Computed values

With r2SCAN on r2SCAN+rVV10 geometries, we obtain for a surface Ir atom (bonded to 9 Ir, and to Co of the adsorbate; 0.1 Å above the adsorbate-free surface's top heavy atom) beside intact adsorbed CoCp2 on pristine iridium (111) substrate (coverage 0.98 per nm²) (remark: partly dissociated, with a bond stretched by over 18%) an Ir Bader charge (ground state) of -0.10 e and a net Bader charge of the core-ionized iridium atom, core-hole charge included of -0.26 e.